Within r²SCAN, slip by 1/3[1$\bar{1}$00] on the (0001) plane in hafnium metal (Hf) [P6$_3$/mmc] (stretched by 3% perpendicular to the plane, with the work term for that constant stress included) is found to have a magnitude of the slip displacement vector of 1.847 angstrom.
An In atom (neighbours O at 2.03, 2.06, 2.08 and 2.08 Å; nearest metal Zn at 3.03 Å) in non-crystalline In–Ga–Zn oxide with [In]:[Ga]:[Zn] = 2:1:2 (quenched structure 4, no defects) was studied in r²SCAN (remark: not checked against measurements; a learned potential made the glass), where its ΔE$_B$(In 1s, initial state) with respect to the pristine-film In average equals 0.15 eV.
Within PBEsol, interstitial Mn in 4H-SiC [P63mc] (in the lowest form on its migration path) (remark: not checked against measurements) is found to have a relaxation volume for q = +2, E$_F$ at the VBM of 11.4 Å3 and a relaxation volume at charge +2, Fermi level at the bottom of the conduction band of 11.8 Å3.
Within HSE06 on r²SCAN+rVV10 geometries, Zn/O co-substituted zinc-blende AlN with cation-site Zn and anion-site O fractions of 8.33% and 8.33% respectively (no applied stress, one SQS realization with cell contents Al$_{44}$Zn$_4$N$_{44}$O$_4$) (remark: not checked against measurements) is found to have a ΔE$_{VBM}$ with respect to the wurtzite phase (aligned at anion sites) of -0.09 eV and a conduction band minimum relative to that of the wurtzite phase, anion-aligned of -0.55 eV.
Within r²SCAN+rVV10, the reaction Ga-O + H2 → Ga-H + H-O of one molecule with one Ga-O bond in amorphous InGaZnO$_4$ network (at one 1.84 Å bond selected for low product energy, attacked Ga coordinated by 4 O, leaving O by 2 Ga and 1 Zn, its other bonds at 89° and 96° to the breaking bond) (remark: a learned potential made the glass) is found to have a computed zone-centre energy gap of the cell prior to the molecule's arrival of 1.32 eV and a computed E$_g$(Γ) of the cell in the reactant complex of 1.41 eV.
amorphous Ga-Zn-O (Ga:Zn = 5:1) containing one interstitial O$_2$ molecule (adjacent to a void, where the charge 0 state is a triplet O$_2$ molecule with no metal bound to either O, Fermi energy at the conduction band edge, relative to gaseous O$_2$) was studied in HISS (remark: a learned potential made the glass; not checked against measurements, and a related check on crystals missed; without dispersion; one site in one model), where its E$_{form}$, charge state 0 equals 0.83 eV, its E$_{form}$, charge state -1 equals -0.87 eV and its E$_{form}$, charge state -2 equals -2.12 eV.
the surface reaction AlH(N(CH$_3$)$_3$)(ads) → Al(N(CH$_3$)$_3$)(ads) + H(ads) on RhAl(110) with Al/Rh termination was studied in RPBE//rev-vdW-DF2 (remark: this method puts whole depositions too far uphill), where its ΔE$_{rxn}$ (species adsorbed separately) equals -0.23 eV.
the O_N substitution in the TaN(001)/amorphous HfO$_2$/TaN(001) sandwich containing 4.8 extra O per nm² (4.4 Å into the electrode, measured from interface 1, bonded to 6×Ta, 8.0×10¹³/cm²) was studied in HSE06 (remark: one site in one model; not checked against measurements), where its defect formation energy at the electrode Fermi level, referenced to O$_2$ and N$_2$ molecules equals -0.98 eV.
NH2 adsorbed on α-cristobalite SiO2(101) with 4.9 Si-CH3 per nm² (coverage 0.61 per nm², intact) was studied in ωB97M-V//r²SCAN+rVV10 (remark: not checked against measurements), where its adsorption energy (negative if bound) equals -0.28 eV.
the reaction SiF2N(CH3)2* → N(CH3)2* + SiF2* on Si-terminated hexagonal MoSi2(10-11) was studied in rev-vdW-DF2, where its N-Si bond length in the transition state (breaking bond) equals 2.86 angstrom, its magnitude of the imaginary frequency at the transition state in the rigid-slab approximation equals 87 cm^-1, its transition-state net Bader charge of the adsorbate equals -0.76 e and its zero-point energy contribution to the forward activation barrier equals -0.05 eV.
Within B2GP-PLYP-D3(BJ)//ωB97X-D3(BJ), the gas-phase dissociative ionization e⁻ + RhCp(C2H4)2 → RhCp(C2H4) + C2H4⁺ + 2 e⁻ (remark: not checked against measurements) is found to have a thermodynamic threshold energy at 0 K of 12.15 eV.
the reaction Mo(CH2CHCH2)Cp(CO)2* → Mo(CH2CHCH2)(CO)2* + (Cp)* on Mo(110) precovered with 2.9 CH2CHCH2 per nm² (in-plane cell area 1.75 nm²) was studied in harmonic transition-state theory on optB88-vdW//rev-vdW-DF2 (remark: the same calculation in rev-vdW-DF2 missed its lab check on clean surfaces' barriers; the layer rearranges into a higher form than its reference, and a lower one may exist; the search may have missed a lower arrangement of the layer; a lower path may have been missed; only an estimate, as no saddle converged; may be too fast, as any rise to the separated fragments isn't counted; DFT didn't follow the whole path), where its log10 of the reactive sticking coefficient at 300 °C, neglecting site blocking by the layer equals -8.1.
the aqueous-phase reaction of SiF(CH$_3$)$_2$(OSiH$_3$) with H$_3$PO$_4$ to form SiF(CH$_3$)$_2$(OP(O)(OH)$_2$) and SiH$_3$(OH) (1 M in pure H2O, no dissociation, no explicit solvent waters) was studied in ωB97M-V/SMD//B3LYP-D4 (remark: checked against only a few measurements), where its free-energy change ΔG from reactants to products at 25 °C equals 7.4 kJ mol⁻¹ and its electronic reaction energy equals 3.2 kJ mol⁻¹.
decomposition of adsorbed CH$_3$C(CH)O to adsorbed CH$_3$CO and adsorbed CH on the Ir(111) surface was studied in rev-vdW-DF2, where its C–C separation in the transition state of the bond undergoing scission equals 1.77 angstrom, its magnitude of the imaginary frequency at the transition state in the rigid-slab approximation equals 497 cm^-1, its transition-state net Bader charge of the adsorbate equals -0.54 e and its zero-point energy contribution to the forward activation barrier equals -0.09 eV.
An ordered monolayer of the thiol C8H18S (R-SH → RS* + ½ H2, R = octyl) on clean (100) facet of TiN (Γ = 3.74 molecules nm⁻², 1/cell) was studied in r²SCAN+rVV10 on rev-vdW-DF2 geometries (remark: this kind of calculation missed its lab check; such changes were mostly too negative), where its ΔΦ equals 1.59 eV.
H on N's site in α-Si3N4 [P31c] (on the 2a site with 3 Si neighbours at a mean 1.73 Å) was studied in DD-RSH-CAM (remark: the carriers may be the host's own; a charge may not be stable), where its (2-/4-) transition level above the valence band equals 6.46 eV and its (2-/4-) transition level below the conduction band equals 0.79 eV.